Al3B4N7 (R3m, #160), at 5 GPa by PET-OMat-S (machine-learned potential) → volume per atom 7.8 Å³/atom